formula & theory & remark & adatom binding energy relative to the free atom (negative = bound) [eV] \\
\hline
a single Ru adatom on Cu(110) under 1.5% of biaxial compression & RPBE & the same calculation in r2SCAN+rVV10 missed its lab check on metal adatoms & -3.702 \\
single Mo adatom on the Mo_0.75Mg_0.25 surface alloy on Mo(110) (alloyed in the top layer only) & DFT (PBEsol) & the same calculation in r2SCAN+rVV10 missed its lab check on metal adatoms; the added element's arrangement is assumed & -6.015 \\
single Ru adatom on a pseudomorphic Rh bilayer on Ru(0001) & DFT (PBEsol) & the same calculation in r2SCAN+rVV10 missed its lab check on metal adatoms; functionals disagree on its spin; the added element's arrangement is assumed & -5.822 \\